Calculated properties

* In2SSb2SeTe4 [No. 8]: r2SCAN+D4 formation energy from the elements -0.37 eV/atom
* Ca2F7K3 [No. 139]: DFT-PBEsol average volume per atom 17.8 A^3/atom
* ZrSe2 (zirconium diselenide) [No. 166]: r2SCAN+D3(BJ) ρ_calc 5.350 g/cc, mean nearest-neighbour distance 2.689 Å, a-axis lattice constant 3.787 Å, unit cell dimension c 56.04 Å, ⟨d_NN⟩ (Se site, 3-fold coordination) 2.689 Å; vs observed: ZrSe2 (hexagonal, P-3m1): density = 5.48 g/cm³
* N6TaTi2Zr3 [No. 164]: hybrid DFT (HSE06) formation energy from the elements -1.66 eV/atom
* Ca2CoPt3 [No. 166]: DFT (r2SCAN) (remark: not the ground state) net spin moment 0.32 μB per atom
* ScN (scandium mononitride) [No. 187]: RPA@PBEsol (remark: doubtful: it includes the strain energy of another functional's geometry) formation energy from the elements -1.50 eV/atom; vs observed: ScN (Fm-3m): formation enthalpy = -284.5 kJ/mol (single crystal, 298 K)
* AuNi3Sr2Zn4 [No. 38]: DFT (r2SCAN) D(E) averaged from about 0.4 eV below to about 0.4 eV above E_F 0.502 states/eV per atom, Γ-point frequency of the computational cell's topmost phonon branch 223.1 1/cm
* SeSr3Te2 [No. 164]: HSE06+BSE BSE refractive index at 589 nm 2.721
* ordered Mg0.75Hg0.25Se [No. 215], (111) biaxial strain, ε = +0.8%: DFT-PBEsol average volume per atom 27.0 A^3/atom
* AuNa3Se2 [No. 167], with the lattice vectors of Na3AuS2: hybrid DFT (HSE06) calculated bandgap energy 3.18 eV
* infinite-layer CaCuO2, (100) biaxial strain, ε = +3%: DFT-PBEsol average volume per atom 12.0 A^3/atom
* KRhSe2 [R-3m]: hybrid DFT (HSE06) (remark: without LO-TO splitting) maximum zone-center phonon frequency (no LO-TO splitting) 248 1/cm
* BaLa2Si4SrZn4 [No. 12]: r2SCAN+SOC calculated bandgap energy 0.00 eV
* L12 Pd3Ti [No. 221], under uniaxial strain of +3% in the [111] direction: OFR2 calculated bandgap energy 0.00 eV
* ordered Si0.5Ge0.125Sn0.375 [No. 146]: DFT-PBEsol D(E) averaged from about 0.2 eV below to about 0.2 eV above E_F 0.297 states/eV per atom, Hill-averaged shear modulus G_H 31.58 GPa, aggregate Young's modulus Y (VRH) 76.13 GPa, c11 81.79 GPa, c12 21.87 GPa, c13 22.04 GPa
* ordered In0.125Ga0.875Sb [No. 216]: PET-OMat-S (machine-learned potential) mean κ_lat (T = 300 K) 14.11 W/m·K, average κ_L at 300 K (isotopically pure) 14.25 W/m·K; vs observed: In0.125Ga0.875Sb (alloy, F-43m): thermal conductivity = 0.08 W/(cm K) (polycrystal, 300 K)